Compound  Symmetry  Functional  Remark  Result
NaCl-type ThGe(100)/trigonal CaMg₂Bi₂(0001) contact  -  r²SCAN+rVV10 with HSE06 band edges  this method failed a lab check: a barrier's change between two metals on one substrate  ΦBn 0.898 eV
CuAu-ordered GaAlAs2  P-4m2  r2SCAN  -  magnetic moment per atom 0.00 μB per atom
F-43m CdS(110) on Ia-3d Y3Al5O12(110)  -  r²SCAN+rVV10 with HSE06 band edges  -  valence band offset Ev(CdS) − Ev(Y₃Al₅O₁₂) 1.78 eV; conduction band offset Ec(CdS) − Ec(Y₃Al₅O₁₂) -2.35 eV
fcc Ni(100) on top of orthorhombic ScAlO₃(100)  -  r²SCAN+rVV10  this method failed a lab check: work of separation  interfacial work of separation 1.98 J/m²
W(110) on BaF2(110) (fluorite structure)  -  r²SCAN+rVV10 with HSE06 band edges  -  ΦBn 2.65 eV
Pt(111) on SrHfO3(001) (orthorhombic perovskite structure)  -  r²SCAN+rVV10  -  interface distance d_int 1.99 Å
ZnₓMg₁₋ₓS (x = 0.5)/GaP heterojunction on GaP(110)  -  HSE06 with spin–orbit coupling  -  valence band offset Ev(Zn₀.₅Mg₀.₅S) − Ev(GaP) -1.54 eV; calculated band gap of Zn₀.₅Mg₀.₅S 3.89 eV; calculated band gap of GaP 2.22 eV
orthorhombic Cu₂GeTe₃(121) on top of hexagonal MoS₂(0001)  -  r²SCAN+rVV10  this method failed a lab check: work of separation  interfacial work of separation 0.225 J/m²
cubic CoAl(111)/rhombohedral Al₂O₃(0001) contact  -  r²SCAN+rVV10 with HSE06 band edges  this method failed a lab check: a barrier's change between two metals on one substrate  ΦBn 3.79 eV; ΦBp 4.41 eV
body-centered tetragonal In(001) on top of orthorhombic CuTe(001)  -  r²SCAN+rVV10  -  interfacial work of separation 0.432 J/m²; shortest interatomic distance across the interface 3.16 Å; contact potential difference -0.518 eV
AlB2-type MnB₂  -  r2SCAN  -  shear modulus 165 GPa; elastic modulus 387 GPa
monoclinic ZrS₃(001)/cubic Ge(111) stack  -  r²SCAN+rVV10 with HSE06 band edges  -  valence band offset Ev(ZrS₃) − Ev(Ge) -0.839 eV; conduction band offset Ec(ZrS₃) − Ec(Ge) 0.456 eV
Si₁₋ₓGeₓ (x = 0.4375)/Si₁₋ₓGeₓ (x = 0.84375) heterojunction on Ge(110)  -  HSE06 with spin–orbit coupling  -  conduction band offset Ec(Si₀.₁₅₆₂₅Ge₀.₈₄₃₇₅) − Ec(Si₀.₅₆₂₅Ge₀.₄₃₇₅) 0.148 eV; valence band offset Ev(Si₀.₅₆₂₅Ge₀.₄₃₇₅) − Ev(Si₀.₁₅₆₂₅Ge₀.₈₄₃₇₅) -0.238 eV; calculated band gap of Si₀.₅₆₂₅Ge₀.₄₃₇₅ 0.875 eV; calculated band gap of Si₀.₁₅₆₂₅Ge₀.₈₄₃₇₅ 0.785 eV
P63/mmc Ti2AlN(10-10) on P63mc GaN(10-10)  -  r²SCAN+rVV10  -  shortest interatomic distance across the interface 1.89 Å; interface dipole barrier -0.326 eV
antifluorite Rh₂P(111)/hexagonal Sc₂O₂S(0001) contact  -  r²SCAN+rVV10 with HSE06 band edges  this method failed a lab check: a barrier's change between two metals on one substrate  ΦBn 1.70 eV; ΦBp 1.54 eV
hexagonal Zr(0001)/trigonal BaMg₂As₂(0001) contact  -  r²SCAN+rVV10 with HSE06 band edges  this method failed a lab check: a barrier's change between two metals on one substrate  ΦBn 0.0678 eV; ΦBp 1.51 eV